Relaxed structures from a DFT study of Mn on Ge's site at the 90° Shockley partial in Ge (Fd-3m)

They can include metastable forms and reference structures, such as a clean host or a free molecule. Learned potentials proposed many of the starting structures, and made any amorphous part.

The defect in the dipole's cell (Ge575Mn, net moment 3.1 μB), relaxed in r2SCAN:
576
Lattice="19.6666 -19.7399 -0.006 21.9507 19.7399 -0.0039 0 0 16.0607" pbc="T T T"
Ge 17.238 -16.059 0.047
Ge 17.156 -13.587 0.021
Ge 24.102 -13.562 0.035
Ge 19.474 -12.759 0.021
Ge 26.37 -12.692 0.031
Ge 12.451 -10.293 0.019
Ge 7.802 -6.946 0.045
Ge 10.134 -6.043 0.04
Ge 36.991 0.353 -0.009
Ge 36.862 2.845 0.024
Ge 32.072 3.517 0.036
Ge 34.392 6.939 0.023
Ge 27.418 9.454 -0.003
Ge 29.756 10.29 0.025
Ge 15.834 12.691 0.042
Ge 22.715 12.742 0.026
Ge 18.1 13.555 0.029
Ge 25.027 13.563 0.036
Ge 21.931 -16.86 0.077
Ge 10.124 -3.52 0.063
Ge 5.277 -2.871 0.099
Ge 33.145 -2.915 0.133
Ge 39.457 -0.432 0.059
Ge 9.04 3.027 0.113
Ge 4.536 3.724 0.089
Ge 32.056 6.043 0.05
Ge 18 16.008 0.071
Ge 24.92 16.025 0.071
Ge 20.261 16.863 0.061
Ge 4.935 -0.412 0.25
Ge 2.579 0.418 0.168
Ge 9.492 0.649 0.538
Ge 32.459 -0.561 0.683
Ge 11.867 0.666 1.491
Ge 30.197 -0.705 1.673
Ge 16.452 -0.417 1.773
Ge 18.813 0.407 1.843
Ge 27.506 -6.216 1.943
Ge 27.545 -3.788 1.921
Ge 20.771 -3.707 1.919
Ge 13.733 -3.632 1.898
Ge 29.841 -3.089 1.923
Ge 16.135 -2.867 1.899
Ge 23.1 -2.867 1.919
Ge 23.356 -0.409 1.883
Ge 25.69 0.428 1.861
Ge 19.104 2.86 1.902
Ge 26.061 2.874 1.931
Ge 12.308 3.048 1.866
Ge 21.437 3.7 1.917
Ge 28.461 3.651 1.939
Ge 14.621 3.753 1.884
Ge 14.68 6.194 1.929
Ge 10.121 7.1 1.945
Ge 13.657 -13.601 2.036
Ge 20.645 -13.578 2.034
Ge 15.982 -12.758 2.027
Ge 22.941 -12.748 2.034
Ge 15.965 -10.282 1.998
Ge 22.905 -10.292 1.996
Ge 29.776 -10.227 1.95
Ge 18.294 -9.464 1.99
Ge 25.195 -9.453 1.99
Ge 11.287 -9.427 2.03
Ge 32.087 -7.094 1.958
Ge 18.331 -6.996 1.954
Ge 25.211 -7.012 1.958
Ge 11.305 -6.916 2.036
Ge 20.66 -6.171 1.952
Ge 34.353 -6.235 2.041
Ge 13.664 -6.118 1.954
Ge 28.538 6.131 1.982
Ge 21.55 6.164 1.952
Ge 7.85 6.254 2.05
Ge 30.897 6.929 2.043
Ge 16.982 6.991 1.951
Ge 23.879 6.991 1.962
Ge 17.003 9.437 1.992
Ge 30.916 9.436 2.04
Ge 23.914 9.457 1.996
Ge 12.434 10.233 1.959
Ge 19.295 10.276 1.995
Ge 26.242 10.278 2.008
Ge 19.254 12.733 2.029
Ge 26.218 12.751 2.037
Ge 21.544 13.57 2.033
Ge 18.446 -16.864 2.058
Ge 20.746 -16.037 2.069
Ge 6.592 -6.146 2.057
Ge 34.278 -3.797 2.094
Ge 6.512 -3.672 2.09
Ge 36.507 -2.893 2.078
Ge 8.831 -2.77 2.108
Ge 1.408 -0.425 2.132
Ge 40.635 0.403 2.075
Ge 33.35 2.772 2.104
Ge 5.689 2.894 2.105
Ge 35.673 3.66 2.052
Ge 7.911 3.823 2.108
Ge 21.432 16.032 2.066
Ge 23.725 16.855 2.079
Ge 36.072 -0.446 2.166
Ge 6.058 0.443 2.272
Ge 8.435 -0.327 2.473
Ge 33.705 0.333 2.529
Ge 12.934 -0.313 3.576
Ge 29.222 0.313 3.709
Ge 26.842 -0.423 3.824
Ge 15.333 0.422 3.757
Ge 30.94 -3.926 3.939
Ge 17.282 -3.703 3.916
Ge 24.21 -3.695 3.934
Ge 19.641 -2.88 3.923
Ge 26.524 -2.874 3.921
Ge 12.563 -2.763 3.896
Ge 19.916 -0.423 3.872
Ge 22.259 0.424 3.893
Ge 29.634 2.769 3.932
Ge 15.672 2.87 3.886
Ge 22.563 2.878 3.93
Ge 17.992 3.688 3.912
Ge 24.92 3.709 3.94
Ge 11.259 3.931 3.898
Ge 11.263 6.333 3.941
Ge 13.58 7.034 3.943
Ge 17.176 -13.565 4.04
Ge 24.1 -13.564 4.047
Ge 19.489 -12.745 4.038
Ge 26.369 -12.695 4.045
Ge 12.452 -10.289 4.036
Ge 19.458 -10.281 4.003
Ge 26.337 -10.261 4.002
Ge 14.791 -9.455 4.002
Ge 21.769 -9.454 3.999
Ge 28.629 -9.449 3.961
Ge 14.824 -6.969 3.966
Ge 21.802 -6.992 3.966
Ge 28.63 -7.031 3.952
Ge 30.947 -6.326 3.957
Ge 17.177 -6.171 3.957
Ge 24.111 -6.155 3.962
Ge 18.097 6.148 3.953
Ge 25.029 6.174 3.974
Ge 34.402 6.945 4.041
Ge 20.408 6.984 3.962
Ge 27.381 6.98 3.988
Ge 20.441 9.446 3.996
Ge 13.581 9.453 3.967
Ge 27.415 9.462 4.017
Ge 15.871 10.266 4
Ge 22.751 10.278 4.005
Ge 29.753 10.297 4.045
Ge 15.835 12.704 4.045
Ge 22.717 12.743 4.033
Ge 18.106 13.564 4.039
Ge 25.028 13.565 4.046
Ge 21.926 -16.86 4.081
Ge 17.277 -16.029 4.068
Ge 7.801 -6.941 4.063
Ge 10.134 -6.042 4.055
Ge 10.124 -3.519 4.078
Ge 33.16 -3.009 4.13
Ge 5.28 -2.868 4.105
Ge 39.6 -0.417 4.135
Ge 2.568 0.417 4.14
Ge 37.235 0.411 4.138
Ge 36.917 2.876 4.067
Ge 9.04 3.028 4.127
Ge 32.08 3.526 4.084
Ge 4.533 3.722 4.098
Ge 32.066 6.049 4.06
Ge 18.001 16.02 4.078
Ge 24.925 16.029 4.078
Ge 20.273 16.861 4.084
Ge 4.929 -0.41 4.238
Ge 32.712 -0.638 4.625
Ge 9.491 0.65 4.553
Ge 11.864 0.666 5.506
Ge 30.347 -0.652 5.61
Ge 16.448 -0.417 5.796
Ge 20.777 -3.702 5.937
Ge 27.592 -3.747 5.932
Ge 13.731 -3.631 5.914
Ge 29.904 -3.038 5.928
Ge 16.134 -2.867 5.916
Ge 23.108 -2.862 5.938
Ge 23.401 -0.408 5.888
Ge 18.807 0.409 5.872
Ge 25.76 0.419 5.856
Ge 19.1 2.862 5.922
Ge 26.078 2.871 5.94
Ge 12.307 3.048 5.882
Ge 28.482 3.641 5.948
Ge 21.433 3.701 5.938
Ge 14.62 3.754 5.902
Ge 14.679 6.195 5.949
Ge 15.994 -12.748 6.045
Ge 22.957 -12.733 6.049
Ge 15.97 -10.274 6.015
Ge 22.919 -10.277 6.011
Ge 29.778 -10.226 5.966
Ge 18.3 -9.457 6.007
Ge 11.29 -9.423 6.046
Ge 25.21 -9.435 6.006
Ge 32.091 -7.09 5.973
Ge 18.336 -6.991 5.971
Ge 25.233 -6.99 5.974
Ge 20.665 -6.166 5.969
Ge 27.533 -6.186 5.957
Ge 13.664 -6.117 5.969
Ge 28.545 6.126 5.989
Ge 21.547 6.164 5.97
Ge 16.983 6.991 5.963
Ge 23.875 6.995 5.982
Ge 10.121 7.099 5.96
Ge 17.006 9.437 5.999
Ge 23.911 9.461 6.012
Ge 12.436 10.236 5.975
Ge 19.299 10.275 6.005
Ge 26.239 10.282 6.026
Ge 19.265 12.732 6.034
Ge 21.557 13.563 6.046
Ge 18.484 -16.846 6.079
Ge 20.774 -16.019 6.086
Ge 13.667 -13.587 6.057
Ge 20.663 -13.561 6.05
Ge 11.305 -6.913 6.051
Ge 34.365 -6.246 6.058
Ge 6.587 -6.138 6.07
Ge 34.301 -3.812 6.117
Ge 6.509 -3.664 6.104
Ge 36.53 -2.892 6.092
Ge 8.829 -2.767 6.122
Ge 40.784 0.432 6.103
Ge 33.384 2.771 6.127
Ge 5.683 2.894 6.118
Ge 35.702 3.678 6.075
Ge 7.907 3.822 6.121
Ge 7.849 6.254 6.065
Ge 30.905 6.925 6.056
Ge 30.919 9.435 6.052
Ge 26.215 12.756 6.053
Ge 21.453 16.021 6.075
Ge 23.743 16.853 6.092
Ge 1.498 -0.419 6.153
Ge 36.174 -0.433 6.203
Ge 6.042 0.44 6.279
Ge 8.425 -0.325 6.482
Ge 33.797 0.332 6.538
Ge 12.926 -0.313 7.592
Ge 29.328 0.327 7.707
Ge 26.919 -0.413 7.829
Ge 15.322 0.423 7.773
Ge 17.286 -3.699 7.931
Ge 24.235 -3.683 7.947
Ge 19.647 -2.876 7.939
Ge 26.556 -2.858 7.936
Ge 12.559 -2.763 7.912
Ge 19.942 -0.421 7.885
Ge 22.301 0.421 7.906
Ge 29.665 2.784 7.947
Ge 15.669 2.869 7.902
Ge 22.574 2.878 7.943
Ge 17.987 3.693 7.929
Ge 11.256 3.932 7.914
Ge 19.469 -10.27 8.019
Ge 26.345 -10.252 8.018
Ge 14.797 -9.448 8.019
Ge 21.78 -9.444 8.014
Ge 28.635 -9.438 7.977
Ge 14.827 -6.964 7.982
Ge 21.815 -6.982 7.981
Ge 28.642 -7.019 7.969
Ge 30.957 -6.311 7.972
Ge 17.181 -6.166 7.973
Ge 24.126 -6.143 7.978
Ge 30.966 -3.908 7.956
Ge 24.934 3.701 7.953
Ge 18.094 6.154 7.97
Ge 25.033 6.17 7.986
Ge 11.262 6.335 7.958
Ge 13.577 7.041 7.961
Ge 20.406 6.986 7.978
Ge 27.385 6.971 8
Ge 20.442 9.445 8.009
Ge 13.58 9.463 7.988
Ge 27.415 9.458 8.029
Ge 15.879 10.254 8.012
Ge 22.751 10.278 8.023
Ge 18.124 13.552 8.046
Ge 21.937 -16.854 8.105
Ge 17.306 -16.01 8.085
Ge 24.106 -13.557 8.065
Ge 17.194 -13.55 8.056
Ge 19.505 -12.732 8.053
Ge 26.374 -12.688 8.062
Ge 12.458 -10.28 8.052
Ge 7.797 -6.936 8.073
Ge 10.132 -6.038 8.07
Ge 10.12 -3.516 8.093
Ge 5.281 -2.868 8.126
Ge 39.719 -0.414 8.113
Ge 37.41 0.442 8.091
Ge 36.955 2.889 8.081
Ge 9.036 3.029 8.143
Ge 32.111 3.532 8.103
Ge 4.541 3.728 8.118
Ge 32.081 6.056 8.074
Ge 34.415 6.956 8.061
Ge 29.75 10.304 8.052
Ge 15.855 12.685 8.053
Ge 22.719 12.741 8.053
Ge 25.029 13.566 8.065
Ge 18.033 16.005 8.079
Ge 24.927 16.028 8.099
Ge 20.3 16.855 8.086
Ge 33.199 -3.028 8.156
Ge 2.599 0.424 8.18
Ge 4.947 -0.407 8.269
Ge 32.785 -0.653 8.641
Ge 9.478 0.65 8.569
Ge 11.855 0.664 9.522
Ge 30.428 -0.621 9.651
Ge 16.447 -0.416 9.804
Ge 20.789 -3.697 9.95
Ge 13.73 -3.63 9.929
Ge 29.933 -3 9.942
Ge 16.133 -2.866 9.93
Ge 23.45 -0.405 9.906
Ge 18.807 0.41 9.875
Ge 25.834 0.414 9.882
Ge 19.103 2.864 9.933
Ge 12.303 3.045 9.897
Ge 21.436 3.704 9.949
Ge 14.617 3.752 9.916
Ge 15.978 -10.264 10.03
Ge 22.925 -10.271 10.028
Ge 29.782 -10.215 9.983
Ge 18.307 -9.45 10.022
Ge 25.217 -9.426 10.022
Ge 32.097 -7.058 9.998
Ge 18.342 -6.984 9.986
Ge 25.245 -6.979 9.99
Ge 20.673 -6.16 9.983
Ge 27.548 -6.169 9.974
Ge 13.664 -6.115 9.984
Ge 27.619 -3.729 9.951
Ge 23.126 -2.855 9.951
Ge 26.095 2.87 9.954
Ge 28.496 3.632 9.969
Ge 28.551 6.121 10.002
Ge 14.678 6.192 9.962
Ge 21.548 6.167 9.984
Ge 16.98 6.994 9.983
Ge 23.878 6.993 9.995
Ge 10.123 7.108 9.977
Ge 17.003 9.441 10.023
Ge 23.912 9.459 10.028
Ge 12.435 10.26 9.996
Ge 19.3 10.267 10.019
Ge 26.241 10.279 10.041
Ge 19.267 12.718 10.048
Ge 18.484 -16.849 10.104
Ge 20.774 -16.018 10.107
Ge 13.688 -13.575 10.071
Ge 20.666 -13.559 10.069
Ge 16.008 -12.736 10.06
Ge 22.96 -12.729 10.067
Ge 11.289 -9.417 10.059
Ge 11.304 -6.909 10.065
Ge 34.39 -6.267 10.063
Ge 6.589 -6.143 10.089
Ge 34.351 -3.845 10.126
Ge 6.508 -3.668 10.125
Ge 36.569 -2.897 10.077
Ge 8.827 -2.768 10.141
Ge 36.39 -0.416 10.096
Ge 40.784 0.428 10.142
Ge 33.423 2.792 10.141
Ge 5.686 2.897 10.139
Ge 35.73 3.692 10.09
Ge 7.909 3.827 10.14
Ge 7.852 6.26 10.082
Ge 30.899 6.948 10.054
Ge 30.915 9.45 10.056
Ge 26.216 12.753 10.071
Ge 21.556 13.562 10.064
Ge 21.451 16.02 10.096
Ge 23.74 16.854 10.112
Ge 1.499 -0.418 10.183
Ge 6.045 0.444 10.311
Ge 34.095 0.38 10.376
Ge 8.425 -0.326 10.507
Ge 12.927 -0.313 11.605
Ge 29.461 0.302 11.82
Ge 15.326 0.422 11.785
Ge 17.286 -3.699 11.943
Ge 19.645 -2.876 11.948
Ge 12.559 -2.763 11.927
Ge 19.933 -0.421 11.885
Ge 26.999 -0.419 11.87
Ge 22.287 0.422 11.896
Ge 15.67 2.869 11.915
Ge 17.989 3.692 11.942
Ge 11.257 3.931 11.929
Ge 19.466 -10.274 12.035
Ge 26.357 -10.235 12.034
Ge 14.796 -9.446 12.032
Ge 21.778 -9.446 12.03
Ge 28.651 -9.407 11.992
Ge 14.827 -6.963 11.996
Ge 21.815 -6.983 11.995
Ge 28.671 -6.976 11.987
Ge 17.18 -6.166 11.986
Ge 30.986 -6.215 11.994
Ge 24.128 -6.142 11.993
Ge 31.014 -3.779 11.996
Ge 24.244 -3.681 11.962
Ge 26.57 -2.855 11.956
Ge 29.689 2.782 11.968
Ge 22.574 2.878 11.952
Ge 24.935 3.701 11.962
Ge 18.095 6.152 11.985
Ge 25.036 6.168 11.999
Ge 11.262 6.333 11.972
Ge 13.577 7.037 11.973
Ge 20.407 6.988 11.995
Ge 27.39 6.967 12.015
Ge 20.439 9.449 12.03
Ge 13.58 9.458 11.997
Ge 27.417 9.453 12.044
Ge 15.873 10.264 12.038
Ge 22.75 10.278 12.039
Ge 21.935 -16.855 12.126
Ge 17.287 -16.024 12.105
Ge 17.185 -13.56 12.074
Ge 24.11 -13.552 12.081
Ge 19.497 -12.738 12.071
Ge 26.379 -12.676 12.077
Ge 12.458 -10.275 12.063
Ge 7.8 -6.943 12.092
Ge 10.132 -6.041 12.087
Ge 10.12 -3.519 12.11
Ge 33.299 -2.964 12.141
Ge 5.277 -2.869 12.146
Ge 36.937 2.86 12.11
Ge 32.103 3.584 12.105
Ge 4.54 3.731 12.136
Ge 32.074 6.086 12.054
Ge 34.409 6.965 12.064
Ge 29.754 10.293 12.072
Ge 15.84 12.7 12.093
Ge 22.716 12.741 12.071
Ge 18.121 13.534 12.057
Ge 25.027 13.565 12.082
Ge 18.024 15.976 12.084
Ge 24.922 16.027 12.119
Ge 20.285 16.847 12.108
Ge 39.694 -0.424 12.152
Ge 2.579 0.42 12.218
Ge 37.373 0.4 12.154
Ge 9.038 3.028 12.159
Ge 4.934 -0.409 12.296
Ge 33.664 -0.568 12.576
Ge 9.485 0.65 12.587
Ge 11.861 0.665 13.538
Ge 16.451 -0.417 13.817
Ge 13.732 -3.631 13.943
Ge 16.134 -2.867 13.943
Ge 30.394 -0.587 13.923
Ge 35.974 -0.579 13.911
Ge 23.407 -0.409 13.894
Ge 18.811 0.409 13.886
Ge 25.77 0.412 13.855
Ge 19.103 2.862 13.947
Ge 12.307 3.046 13.912
Ge 14.62 3.752 13.93
Ge 15.963 -10.283 14.044
Ge 22.92 -10.277 14.042
Ge 29.776 -10.223 13.995
Ge 18.293 -9.463 14.036
Ge 25.212 -9.43 14.037
Ge 32.082 -7.08 14
Ge 18.333 -6.995 13.999
Ge 25.24 -6.984 14.005
Ge 20.663 -6.168 13.995
Ge 27.541 -6.168 13.993
Ge 13.663 -6.117 13.999
Ge 20.779 -3.704 13.959
Ge 27.617 -3.729 13.975
Ge 29.924 -2.98 14.008
Ge 23.111 -2.863 13.958
Ge 26.086 2.864 13.963
Ge 28.491 3.625 13.98
Ge 21.437 3.702 13.961
Ge 28.552 6.113 14.018
Ge 14.68 6.193 13.975
Ge 21.549 6.165 13.998
Ge 16.982 6.992 13.997
Ge 23.879 6.992 14.009
Ge 10.12 7.102 13.989
Ge 17.003 9.438 14.038
Ge 23.912 9.459 14.043
Ge 12.43 10.244 13.999
Ge 19.296 10.277 14.041
Ge 18.469 -16.859 14.119
Ge 20.763 -16.026 14.124
Ge 13.645 -13.608 14.076
Ge 20.658 -13.567 14.084
Ge 15.974 -12.761 14.071
Ge 22.953 -12.735 14.082
Ge 11.288 -9.425 14.076
Ge 11.305 -6.915 14.081
Ge 34.351 -6.248 14.107
Ge 6.589 -6.145 14.104
Ge 6.509 -3.67 14.14
Ge 36.556 -2.959 14.09
Ge 33.325 2.724 14.094
Ge 35.638 3.649 14.083
Ge 7.849 6.256 14.096
Ge 30.91 6.919 14.079
Ge 30.919 9.428 14.078
Ge 26.241 10.278 14.054
Ge 19.256 12.733 14.077
Ge 26.216 12.752 14.085
Ge 21.55 13.562 14.084
Ge 21.437 16.02 14.117
Ge 23.728 16.852 14.133
Ge 34.299 -3.817 14.186
Ge 8.828 -2.769 14.156
Ge 1.461 -0.424 14.222
Ge 40.724 0.414 14.189
Ge 5.686 2.894 14.154
Ge 7.909 3.824 14.155
Ge 6.047 0.441 14.327
Ge 8.428 -0.327 14.523
Mn 32.602 0.392 14.499
Ge 12.933 -0.314 15.62
Ge 29.104 0.311 15.824
Ge 15.331 0.422 15.8
Ge 12.562 -2.764 15.942
Ge 19.932 -0.423 15.901
Ge 26.761 -0.419 15.906
Ge 22.285 0.42 15.912
Ge 15.672 2.869 15.93
Ge 11.259 3.932 15.944
Ge 19.451 -10.292 16.048
Ge 26.34 -10.258 16.048
Ge 14.789 -9.456 16.047
Ge 21.764 -9.461 16.043
Ge 28.631 -9.443 16.006
Ge 14.824 -6.97 16.011
Ge 21.798 -6.998 16.009
Ge 28.635 -7.024 16
Ge 30.951 -6.317 16.007
Ge 17.177 -6.17 16.001
Ge 24.107 -6.16 16.006
Ge 30.962 -3.916 16.007
Ge 17.284 -3.702 15.958
Ge 24.208 -3.701 15.975
Ge 19.644 -2.88 15.963
Ge 26.518 -2.875 15.968
Ge 29.616 2.755 16.007
Ge 22.571 2.876 15.967
Ge 17.991 3.69 15.957
Ge 24.93 3.7 15.973
Ge 18.096 6.151 16
Ge 25.036 6.168 16.012
Ge 11.262 6.334 15.985
Ge 13.577 7.037 15.986
Ge 20.407 6.987 16.009
Ge 27.389 6.97 16.026
Ge 20.439 9.449 16.045
Ge 13.577 9.457 16.009
Ge 15.87 10.257 16.051
Ge 22.75 10.278 16.054
